## strontium gold fluoride SrAu₂F₈ (I4/m)
DFT-HSE06 results
calculated smallest direct band-gap energy E_g,dir: 4.20 eV

## calcium iron rhodium oxide Ca₃FeRhO₆ (R-3c)
DFT-r2SCAN results
total magnetic moment per atom: 0.00 μB/atom

## BeLiSbO₄ (Imma)
DFT-r2SCAN results
E_form: -2.00 eV/atom

## rutile-type PdF₂ (P4₂/mnm)
DFT-r2SCAN results
ρ_calc: 5.69 g/cm^3
energy above the lowest-energy combination of other phases: -104 meV per atom
cohesive energy (E_coh): 3.36 eV/atom
experiment: density = 5.8 g/cm³ (tetragonal); PdF2 (phase not stated): cohesive energy = 3.46 eV per atom (heats of formation)